MgZr<sub>3</sub>Pt<sub>2</sub>PdAl<sub>2</sub> (Amm2) / r²SCAN+SOC / near-Fermi-level density of states (DOS, window half-width ≈ 0.2 eV): 0.502 states/eV per atom
Ta<sub>2</sub>WMn intermetallic (Fm-3m), (110) surface plane, d<sub>slab</sub> = 4.4 Å / hybrid DFT (HSE06) / near-Fermi-level density of states (DOS, window half-width ≈ 0.2 eV): 0.802 states/eV per atom
hafnium palladium copper silicide (HfPdCuSi<sub>2</sub>) (I-4m2), (100) surface plane, d<sub>slab</sub> = 5.6 Å / HSE12s / near-Fermi-level density of states (DOS, window half-width ≈ 0.2 eV): 0.519 states/eV per atom
SnGeTe2 (R3m) / DFT (LDA) / near-Fermi-level density of states (DOS, window half-width ≈ 0.2 eV): 0.100 states/eV per atom
AgAuPdSn intermetallic (F-43m), (110) surface plane, d<sub>slab</sub> = 18.4 Å / DFT (r2SCAN) / near-Fermi-level density of states (DOS, window half-width ≈ 0.2 eV): 0.339 states/eV per atom
Bi2InSbTe6 (Imm2), (010) surface, 12.7 Å film / hybrid DFT (HSE06) / near-Fermi-level density of states (DOS, window half-width ≈ 0.2 eV): 0.397 states/eV per atom
MgCu<sub>3</sub>Zn<sub>2</sub> intermetallic (P6<sub>3</sub>/mmc), (10-10) surface plane, d<sub>slab</sub> = 10.8 Å / DFT (r2SCAN) / near-Fermi-level density of states (DOS, window half-width ≈ 0.2 eV): 0.344 states/eV per atom
NbAu<sub>2</sub>Zn<sub>3</sub> intermetallic (P4/mmm), (101) surface plane, d<sub>slab</sub> = 11.1 Å / DFT (PBEsol) / near-Fermi-level density of states (DOS, window half-width ≈ 0.2 eV): 0.542 states/eV per atom
LaPdGeN (P4/nmm), (100) surface plane, d<sub>slab</sub> = 5.9 Å / r²SCAN+SOC / near-Fermi-level density of states (DOS, window half-width ≈ 0.2 eV): 0.426 states/eV per atom
β-diniobium carbide, (11-20) surface plane, d<sub>slab</sub> = 5.4 Å / r²SCAN+SOC / near-Fermi-level density of states (DOS, window half-width ≈ 0.2 eV): 0.921 states/eV per atom
Hf<sub>4</sub>C<sub>2</sub>AsSe (P-6m2), (11-20) surface plane, d<sub>slab</sub> = 6.8 Å / rev-vdW-DF2 / near-Fermi-level density of states (DOS, window half-width ≈ 0.2 eV): 0.457 states/eV per atom
CoAgAl intermetallic (I4mm) / HSE03 / near-Fermi-level density of states (DOS, window half-width ≈ 0.2 eV): 0.317 states/eV per atom / ⟨v<sub>F</sub>⟩: 6.756 10⁵ m/s
TiTaZnC (R3m), (11-20) surface, 7.7 Å film / DFT (r2SCAN) / near-Fermi-level density of states (DOS, window half-width ≈ 0.2 eV): 0.584 states/eV per atom
Ba<sub>2</sub>Pt intermetallic (R-3m), (11-20) surface plane, d<sub>slab</sub> = 13.5 Å / hybrid DFT (HSE06) / near-Fermi-level density of states (DOS, window half-width ≈ 0.2 eV): 0.502 states/eV per atom
SrLa7 (Immm) / r²SCAN+SOC / near-Fermi-level density of states (DOS, window half-width ≈ 0.2 eV): 1.546 states/eV per atom
La<sub>3</sub>CoAl<sub>3</sub>Sn<sub>2</sub> intermetallic (P-62m), (10-10) surface plane, d<sub>slab</sub> = 6.4 Å / hybrid DFT (HSE06) (remark: doubtful) / near-Fermi-level density of states (DOS, window half-width ≈ 0.2 eV): 0.500 states/eV per atom